First-principles data

HSE06 predicts that GeSi3HBr (P21/m) has a volume of 25.3 Å³ per atom.
r2SCAN+rVV10 gives Mg2ZnBeTe4 (Pmn21) a volume of 29.1 Å³ per atom.
r2SCAN gives NaFe10Co12Bi2 (Pmma) a volume of 13.8 Å³ per atom.
r2SCAN gives TlCdHgNbZr4B8 (P3m1, #156) a volume of 13.5 Å³ per atom.